reaction H2* + O* → OH* + H* on Si-terminated Mo3Si(110) precovered with 14.8 Si per nm², slab cell with a surface area of 1.35 nm²
functional: rev-vdW-DF2
remark: the layer has a lower arrangement that the search missed; the barrier may be too high, as the path starts above the reactants' lowest state; the surface itself rearranges; a lower path, on which other bonds change too, may exist
transition-state H–H bond length for the bond being broken: 0.95 Å
hydrogen-oxygen distance in the activated complex (bond being formed): 1.35 Å
transition-state imaginary-mode wavenumber with immobile slab atoms, sign dropped: 1117 cm^-1
net Bader charge on the adsorbate in the activated complex: -1.54 e
zero-point energy contribution to the forward activation barrier: 0.04 eV

reaction H2* → 2 H* on Ni-terminated δ-Ni2Si(100) (axes b < a < c) precovered with 11.5 H per nm², slab cell with a surface area of 1.05 nm²
functional: rev-vdW-DF2
transition-state H–H bond length for the bond being broken: 1.81 Å
transition-state imaginary-mode wavenumber with immobile slab atoms, sign dropped: 280 cm^-1
net Bader charge on the adsorbate in the activated complex: -0.17 e
zero-point energy contribution to the forward activation barrier: -0.10 eV